Within r2SCAN, K2PdH5 (P4/mmm) is found to have a ΔHf of -0.3 eV per atom.

Zr2Se3 (C2/m) was studied in r2SCAN, where its ΔHf equals -1.6 eV per atom.

Within r2SCAN, SrRh3Tl5 (P6/mmm) is found to have a ΔHf of -0.1 eV per atom.

half-Heusler TiPtSb was studied in r2SCAN, where its ΔHf equals -0.7 eV per atom.